At the CCSD(T)//ωB97X-D3(BJ) level, electron-impact ion-pair formation from gas-phase RhOCl giving RhCl⁺ and O⁻ (remark: not checked against measurements; some of this molecule's thresholds have a large triples correction) shows a thermochemical threshold energy at 0 K of 11.52 eV. According to r²SCAN-D4//ωB97X-D3(BJ), the gas-phase dissociative ionization e⁻ + AlMe(NMe2) → AlMe + NMe2⁺ + 2 e⁻ (remark: not checked against measurements; a ground state's spin is unsure; the ion is taken intact, though it has a lower isomer) has a thermochemical threshold energy at 0 K of 11.11 eV. At the CCSD(T)//ωB97X-D3(BJ) level, PBr(g) + e⁻ → P⁻(g) + Br(g) (remark: not checked against measurements) shows a thermochemical threshold energy at 0 K of 1.92 eV. According to ωB97M-V//ωB97X-D3(BJ), the gas-phase dissociative electron attachment e⁻ + IrMeF → IrMe⁻ + F (remark: not checked against measurements; a ground state's spin is unsure) has a thermochemical threshold energy at 0 K of 3.10 eV. At the ωB97M-V//ωB97X-D3(BJ) level, the dissociative attachment process e + RuO2F2 → O + RuOF2⁻ in the gas phase (remark: not checked against measurements; unsure, as CCSD(T) disagrees) shows a thermochemical threshold energy at 0 K of 0.57 eV. According to B2GP-PLYP-D3(BJ)//ωB97X-D3(BJ), the gas-phase DEA reaction CHFClBr + e⁻ → CFClBr + H⁻ (remark: not checked against measurements) has a thermochemical threshold energy at 0 K of 3.51 eV. At the ωB97M-V//ωB97X-D3(BJ) level, the dissociative attachment process e + ZrClBr → Cl + ZrBr⁻ in the gas phase (remark: not checked against measurements) shows a thermochemical threshold energy at 0 K of 4.17 eV. According to ωB97M-V//ωB97X-D3(BJ), the gas-phase dissociative ionization e⁻ + BMe2(NHtBu) → BMe2 + NHtBu⁺ (rearranged) + 2 e⁻ (remark: not checked against measurements) has a thermochemical threshold energy at 0 K of 10.47 eV. At the r²SCAN-D4//ωB97X-D3(BJ) level, electron-impact production of Br⁺ from gaseous TiBr with neutral Ti and 2 free electrons in the final state (remark: not checked against measurements; includes a large, rough spin-orbit shift; a ground state's spin is unsure) shows a thermochemical threshold energy at 0 K of 16.35 eV. According to CCSD(T)//ωB97X-D3(BJ), the gas-phase dissociative ionization e⁻ + CoMe → Co⁺ + CH3 + 2 e⁻ (remark: not checked against measurements; spin-contaminated) has a thermochemical threshold energy at 0 K of 9.95 eV. At the B2GP-PLYP-D3(BJ)//ωB97X-D3(BJ) level, the gas-phase ion-pair formation e⁻ + IrCp(CO)(NH3) → IrCp(NH3)⁻ (rearranged) + CO⁺ + e⁻ (remark: not checked against measurements; spin-contaminated) shows a thermochemical threshold energy at 0 K of 17.06 eV. According to CCSD(T)//ωB97X-D3(BJ), the dissociative attachment process e + RhCl2(NH2) → Cl + RhCl(NH2)⁻ in the gas phase (remark: not checked against measurements; some of this molecule's thresholds have a large triples correction; a ground state's spin is unsure) has a thermochemical threshold energy at 0 K of 0.50 eV.